Calculated properties

VSi19CN29H10 in P1, no. 1 (start: r²SCAN) was studied in derived from DFT (r2SCAN), where its energy gap E_g of the r²SCAN calculation used as input to G₀W₀ equals 0.84 eV.
Within derived from DFT (r2SCAN), N3Sc2Y in P-3m1, no. 164 is found to have an energy gap E_g of the r²SCAN calculation used as input to G₀W₀ of 0.34 eV.
Bi2O6Te in Cmce, no. 64 was studied in derived from DFT (r2SCAN), where its energy gap E_g of the r²SCAN calculation used as input to G₀W₀ equals 2.04 eV.
F6Hg2Xe in Cmce, no. 64 was studied in derived from DFT (r2SCAN), where its energy gap E_g of the r²SCAN calculation used as input to G₀W₀ equals 1.23 eV.
BaO9S3 in P2/c, no. 13 was studied in derived from DFT (r2SCAN), where its energy gap E_g of the r²SCAN calculation used as input to G₀W₀ equals 3.22 eV.
Within DFT (r2SCAN), B2O4V in C2/c, no. 15 (start: r²SCAN) is found to have an energy gap E_g of the r²SCAN calculation used as input to G₀W₀ of 2.94 eV.
Within derived from DFT (r2SCAN), BaCsF22H6NSi2 in P1, no. 1 (start: r²SCAN) is found to have an energy gap E_g of the r²SCAN calculation used as input to G₀W₀ of 4.75 eV.
Within derived from DFT (r2SCAN), Na10CaIn8TiS20 in P2/m (start: r²SCAN) is found to have an energy gap E_g of the r²SCAN calculation used as input to G₀W₀ of 0.96 eV.